Calculated properties

According to r²SCAN, As₃CuHfLa (space group P2₁/m, No. 11) has a reflectivity at 450 nm of 41 %, a reflectivity at 550 nm of 39 %, a reflectivity at 633 nm of 43 % and a reflectivity at 650 nm of 43 %.
At the r²SCAN level, ThMoB4 (space group Cmmm) shows a reflectivity at 450 nm of 43 %, a reflectivity at 550 nm of 43 %, a reflectivity at 633 nm of 46 % and a reflectivity at 650 nm of 46 %.
According to r²SCAN, Cr₃GeV₂ (space group P6₃/mmc, No. 194) has a reflectivity at 450 nm of 63 %, a reflectivity at 550 nm of 60 %, a reflectivity at 633 nm of 60 % and a reflectivity at 650 nm of 61 %.
According to r²SCAN, Al₂CuNTi₃ (space group Fd3̄m, No. 227) has a reflectivity at 450 nm of 45 %, a reflectivity at 550 nm of 53 %, a reflectivity at 633 nm of 52 % and a reflectivity at 650 nm of 53 %.
At the r²SCAN level, Ag₂CuInSe₄ (space group I4̄2m, No. 121) shows a reflectivity at 450 nm of 30 %, a reflectivity at 550 nm of 28 %, a reflectivity at 633 nm of 26 % and a reflectivity at 650 nm of 27 %.
At the r²SCAN level, La3Ni2Zn4 (space group C2/m) shows a reflectivity at 450 nm of 61 %, a reflectivity at 550 nm of 59 %, a reflectivity at 633 nm of 61 % and a reflectivity at 650 nm of 62 %.
At the r²SCAN level, AlTi₂Zn₅ (space group Pbam, No. 55) shows a reflectivity at 450 nm of 40 %, a reflectivity at 550 nm of 48 %, a reflectivity at 633 nm of 48 % and a reflectivity at 650 nm of 48 %.
At the r²SCAN level, Mg2ScNb3N6 (space group C2/m) shows a reflectivity at 450 nm of 26 %, a reflectivity at 550 nm of 27 %, a reflectivity at 633 nm of 47 % and a reflectivity at 650 nm of 50 %.
According to r²SCAN, LaPd5Au2 (space group I4/mmm) has a reflectivity at 450 nm of 51 %, a reflectivity at 550 nm of 55 %, a reflectivity at 633 nm of 58 % and a reflectivity at 650 nm of 58 %.
At the r²SCAN level, Au₃Cu₄Ga₄ (space group P1, No. 1) shows a reflectivity at 450 nm of 60 %, a reflectivity at 550 nm of 75 %, a reflectivity at 633 nm of 82 % and a reflectivity at 650 nm of 83 %.
According to r²SCAN, PZr₃ (space group Pnma, No. 62) has a reflectivity at 450 nm of 51 %, a reflectivity at 550 nm of 54 %, a reflectivity at 633 nm of 55 % and a reflectivity at 650 nm of 55 %.
At the r²SCAN level, AlBiO₆Ta (space group P312, No. 149) shows a reflectivity at 450 nm of 20 %, a reflectivity at 550 nm of 18 %, a reflectivity at 633 nm of 22 % and a reflectivity at 650 nm of 21 %.
At the r²SCAN level, Al₄Ge₂NiSr₂ (space group I4/mmm, No. 139) shows a reflectivity at 450 nm of 52 %, a reflectivity at 550 nm of 47 %, a reflectivity at 633 nm of 49 % and a reflectivity at 650 nm of 49 %.
At the r²SCAN level, AsRhY (space group Pnma, No. 62) shows a reflectivity at 450 nm of 42 %, a reflectivity at 550 nm of 44 %, a reflectivity at 633 nm of 43 % and a reflectivity at 650 nm of 43 %.
At the r²SCAN level, Ag₈STe₂ (space group C2/m, No. 12) shows a reflectivity at 450 nm of 37 %, a reflectivity at 550 nm of 38 %, a reflectivity at 633 nm of 33 % and a reflectivity at 650 nm of 34 %.
At the r²SCAN level, Au₄Pd₃Sr₂ (space group Fmmm, No. 69) shows a reflectivity at 450 nm of 53 %, a reflectivity at 550 nm of 58 %, a reflectivity at 633 nm of 58 % and a reflectivity at 650 nm of 58 %.
According to r²SCAN, BaIn₄ (space group I4/mmm, No. 139) has a reflectivity at 450 nm of 66 %, a reflectivity at 550 nm of 61 %, a reflectivity at 633 nm of 59 % and a reflectivity at 650 nm of 58 %.
At the r²SCAN level, AuNi₂Rh (space group P4/mmm, No. 123) shows a reflectivity at 450 nm of 63 %, a reflectivity at 550 nm of 69 %, a reflectivity at 633 nm of 72 % and a reflectivity at 650 nm of 72 %.
According to r²SCAN, B₂Ca₃IrNi₆ (space group R3̄m, No. 166) has a reflectivity at 450 nm of 50 %, a reflectivity at 550 nm of 53 %, a reflectivity at 633 nm of 59 % and a reflectivity at 650 nm of 59 %.
According to r²SCAN, AuPt₅Zn₂ (space group Pbam, No. 55) has a reflectivity at 450 nm of 60 %, a reflectivity at 550 nm of 70 %, a reflectivity at 633 nm of 63 % and a reflectivity at 650 nm of 62 %.
At the r²SCAN level, ZrFeRu2C (space group P4/mmm) shows a reflectivity at 450 nm of 54 %, a reflectivity at 550 nm of 54 %, a reflectivity at 633 nm of 54 % and a reflectivity at 650 nm of 54 %.
According to r²SCAN, La₃Rh₃Te₄ (space group I4̄3d, No. 220) has a reflectivity at 450 nm of 35 %, a reflectivity at 550 nm of 34 %, a reflectivity at 633 nm of 45 % and a reflectivity at 650 nm of 44 %.
According to r²SCAN, CoNiSnTi (space group F4̄3m, No. 216) has a reflectivity at 450 nm of 47 %, a reflectivity at 550 nm of 45 %, a reflectivity at 633 nm of 40 % and a reflectivity at 650 nm of 40 %.
At the r²SCAN level, GaSc₂Te (space group Cmcm, No. 63) shows a reflectivity at 450 nm of 32 %, a reflectivity at 550 nm of 36 %, a reflectivity at 633 nm of 40 % and a reflectivity at 650 nm of 41 %.
At the r²SCAN level, MoPt (space group Amm2, No. 38) shows a reflectivity at 450 nm of 64 %, a reflectivity at 550 nm of 62 %, a reflectivity at 633 nm of 62 % and a reflectivity at 650 nm of 62 %.
According to r²SCAN, CaLa2Ag (space group Immm) has a reflectivity at 450 nm of 60 %, a reflectivity at 550 nm of 68 %, a reflectivity at 633 nm of 66 % and a reflectivity at 650 nm of 66 %.
According to r²SCAN, Pt2VAl (space group P4/mmm) has a reflectivity at 450 nm of 56 %, a reflectivity at 550 nm of 54 %, a reflectivity at 633 nm of 53 % and a reflectivity at 650 nm of 53 %.
At the r²SCAN level, Mg2In6Bi (space group C2/m) shows a reflectivity at 450 nm of 87 %, a reflectivity at 550 nm of 87 %, a reflectivity at 633 nm of 87 % and a reflectivity at 650 nm of 87 %.
According to r²SCAN, GaSrZn₁₁ (space group C2/m, No. 12) has a reflectivity at 450 nm of 77 %, a reflectivity at 550 nm of 77 %, a reflectivity at 633 nm of 76 % and a reflectivity at 650 nm of 76 %.
At the r²SCAN level, CoSrZn (space group Imma, No. 74) shows a reflectivity at 450 nm of 55 %, a reflectivity at 550 nm of 56 %, a reflectivity at 633 nm of 55 % and a reflectivity at 650 nm of 55 %.
At the r²SCAN level, SrCu2In (space group R-3m) shows a reflectivity at 450 nm of 49 %, a reflectivity at 550 nm of 53 %, a reflectivity at 633 nm of 66 % and a reflectivity at 650 nm of 68 %.
According to r²SCAN, CoMnNbPt (space group Pmmm, No. 47) has a reflectivity at 450 nm of 61 %, a reflectivity at 550 nm of 62 %, a reflectivity at 633 nm of 61 % and a reflectivity at 650 nm of 60 %.